ωB97M-V//ωB97X-D3(BJ) predicts that the gas-phase dissociative ionization e⁻ + CF3CO → CF3 + CO⁺ + 2 e⁻ (parent molecule: trifluoroacetyl radical) (remark: not checked against measurements) has a thermochemical reaction threshold ΔE(0 K) of 14.49 eV.
ωB97M-V//ωB97X-D3(BJ) predicts that the gas-phase dissociative ionization e⁻ + ZnMe(SH) → ZnMe + SH⁺ + 2 e⁻ (remark: not checked against measurements) has a thermochemical reaction threshold ΔE(0 K) of 14.11 eV.
ωB97M-V//ωB97X-D3(BJ) predicts that the NbCl4 + F⁺ + 2e⁻ channel in the electron ionization of gas-phase NbFCl4 (remark: not checked against measurements) has a thermochemical reaction threshold ΔE(0 K) of 21.84 eV.
PBE0-D3(BJ)//ωB97X-D3(BJ) gives the gas-phase dissociative ionization e⁻ + Ga(CH2tBu)Cl2 → GaCl2⁺ + CH2tBu + 2 e⁻ (remark: not checked against measurements) a thermochemical reaction threshold ΔE(0 K) of 11.22 eV.